- N in place of C at the interface of TiC(111) on 4H-SiC(000-1), 3.05×10¹⁴ per cm²: HSE (remark: the cell has a built-in field; a lone dopant may differ; an idealized interface; the same calculation in r2SCAN failed its lab check on Si and Ge) ΦBn 0.46 eV, barrier height for hole injection from the contact 2.68 eV
- tetragonal PbClF (001) on B1 MgO (100): r2SCAN+rVV10 work per unit area to separate the interface into two free surfaces 0.35 J m-2, closest atomic contact across the interface 2.83 Å, interface dipole barrier -0.06 eV
- cubic BaMoO₃ (100)/orthorhombic KAs (001): r2SCAN+rVV10 with HSE06 band edges (remark: this method failed a lab check: a barrier's change between two metals on one substrate) electron injection barrier 0.15 eV, hole injection barrier 1.19 eV
- NiB on ZnO(0001): r2SCAN with HSE06 band edges (remark: this method failed its lab check) electron injection barrier -0.55 eV, hole injection barrier 3.05 eV
- VH₂/6H-SiC (000-1) Schottky contact: r²SCAN interfacial energy 1.14 J m-2
- Pm-3m Ni3Si(100) on F-43m AlP(100): r2SCAN+rVV10 with HSE06 band edges (remark: this method failed a lab check: a barrier's change between two metals on one substrate) electron injection barrier 1.27 eV, hole injection barrier 1.00 eV
- Re (10-10)/1L-WS₂ junction: r2SCAN+rVV10 unrelaxed separation energy per unit area 1.490 J m-2, interlayer distance 2.313 Å, contact work function 4.802 eV, vacuum-level shift ΔE_vac upon sheet adsorption -0.269 eV
- monoclinic Pd₇Se₂ (001) on tetragonal LaCuOSe (101): r2SCAN+rVV10 closest atomic contact across the interface 2.15 Å, interface dipole barrier 0.69 eV
- Rh (111)/fluorite-type CdF₂ (111): r2SCAN+rVV10 with HSE06 band edges electron injection barrier 0.85 eV
- orthorhombic Cu₃Sn (001)/trigonal SrGeTeO₆ (11-20): r2SCAN+rVV10 with HSE06 band edges (remark: this method failed a lab check: a barrier's change between two metals on one substrate) electron injection barrier 1.61 eV, hole injection barrier 3.63 eV
- TiO₂ (101) [I4₁/amd] on orthorhombic ScAlN₂ (100) [wurtzite (11-20)]: r2SCAN+rVV10 work per unit area to separate the interface into two free surfaces 1.64 J m-2, closest atomic contact across the interface 1.83 Å, interface dipole barrier 2.01 eV
- Sn(100) on SiC(10−10) (4H structure): r2SCAN+rVV10 interfacial distance 2.01 Å